Computed values

[r2SCAN] O-site F dopant in amorphous InGaZnO (In/Ga/Zn = 1/3/2), charge -1, as a fluoride ion, with two electrons trapped near it, with F bonded to Zn at 2.17 Å, In at 2.18 Å, Ga at 2.22 Å (remark: a learned potential made the glass; the ion has left its site, so it's more like an interstitial near a neutral vacancy): highest local vibrational mode frequency of the defect (harmonic, frozen host) = 366 cm⁻¹, AIM charge q(F) of that atom = -0.80 e
[r2SCAN] chlorine substituting for oxygen in amorphous indium zinc oxide with In:Zn = 5:1, charge +1, as a chloride ion, with Cl bonded to In at 2.55 Å, In at 2.70 Å, In at 2.86 Å, In at 2.97 Å (remark: a learned potential made the glass): highest local vibrational mode frequency of the defect (harmonic, frozen host) = 285 cm⁻¹, AIM charge q(Cl) of that atom = -0.68 e
[r2SCAN] O-site F dopant in a-InGaZnO4 (270 K/ps quench), charge -1, as a fluoride ion, with two electrons trapped near it, with F bonded to Zn at 1.97 Å, Zn at 2.07 Å, In at 2.19 Å (remark: a learned potential made the glass; in a larger cell the conduction band may take its electrons): highest local vibrational mode frequency of the defect (harmonic, frozen host) = 412 cm⁻¹, AIM charge q(F) of that atom = -0.80 e
[r2SCAN] F on O's site in amorphous Ga-Zn oxide (Ga:Zn = 5:1), charge -1, as a fluoride ion, with two electrons trapped near it, with F bonded to Ga at 1.92 Å, Ga at 2.16 Å (remark: a learned potential made the glass; the ion has left its site, so it's more like an interstitial near a neutral vacancy): highest local vibrational mode frequency of the defect (harmonic, frozen host) = 391 cm⁻¹, AIM charge q(F) of that atom = -0.80 e